KCoO2 (#122) was studied in r2SCAN+U, where its net magnetic moment μ equals 0.0 μ_B/atom.
Within r2SCAN+U with independent particles and HSE06's gap, at long wavelengths, MoTeO6 (R-3) (gap: HSE06, wavelength: 589, thickness: 500) is found to have a zero-frequency IPA refractive index n(0) of 2.43 and a Δn(ω→0) in the IPA of 0.039.
CuZn3Te4 (Pmn21) was studied in GGA-PBE, where its mass density equals 5.62 g/cm^3, its decomposition energy (negative if stable) equals 43 meV/atom, its atomisation energy per atom equals 2.39 eV/atom and its electronic DOS g(E_F) equals 0.42 per eV per atom.
BaGa2SiTe6 (#5) (without spin polarization) was studied in r2SCAN+rVV10, where its volume equals 35 Å3/atom.